DFT results

Mg4Sn3SiN8 (P3m1) was studied in DFT (PBE), where its E$_{form}$ equals -0.4 eV atom⁻¹.